Calculated properties

formula  space group  case  functional  remark  result
bare CuO(111) surface  -  top Cu atom (originally bonded to 3 O) carrying 2 Cl and 2 NH3 (the surface has 2 H on its O atoms), 1.39 nm² surface cell  r²SCAN+rVV10  a state may be metastable; an electron also moves, which the equation doesn't show; another spin state is close in energy; r2SCAN+rVV10 distorts this crystal's cell  Bader charge of the Cu atom 0.66 e; total Bader charge of the ligands -0.98 e; outward displacement of the Cu atom 2.96 Å; number of the Cu atom's remaining bonds to the surface 0
zincblende zinc monosulfide  F-43m, #216  Cu-on-Zn substitution  r²SCAN  -  Bader charge of the Cu atom (defect charge -1) 0.52 e